Calculated properties

When cubic SrTiO3 is calculated with GGA-PBEsol, the bulk elastic modulus is 192 GPa. In experiments on SrTiO3 (Pm-3m), the bulk modulus is 176 GPa.

We ran GGA-PBE on HfTiSbP in P-3m1 (P3m1 order with 10% unlike pairs) and found that its D(E) averaged from about 0.4 eV below to about 0.4 eV above E_F is 0.369 states/eV per atom and its energy relative to the ordered P63mc structure is 6.299 meV per atom.

We ran r²SCAN on YSc2AlN4 in Cm (+0.75% biaxial strain parallel to (100)) and found that its harmonic mean of the directional hole effective masses is 0.482 m0, its total energy per atom referenced to zero strain is 1.593 meV per atom and its avg. in-plane stress (+ = tension) is 3.184 GPa.

We ran GGA-PBE on ZrH2 in Fm-3m (on the lattice of TiH2) and found that its D(E) averaged from about 0.2 eV below to about 0.2 eV above E_F is 0.370 states/eV per atom, its mean carrier speed at the Fermi energy is 3.066 10⁵ m/s, its elastic stiffness coefficient c11 is 214.4 GPa, its elastic stiffness coefficient c12 is 381.0 GPa and its elastic stiffness coefficient c44 is -77.80 GPa.